When C in the symmetric tilt Σ3(111)/[1-10] GB of fcc Cu (preferred segregation site, areal solute density 1/0.66 nm⁻²) is calculated with r²SCAN, the nearest Cu neighbour distance from the C solute is 1.91 angstrom, the net Bader charge of the C solute is -1.01 e and the V_Voronoi of the C solute is 6.9 Å3.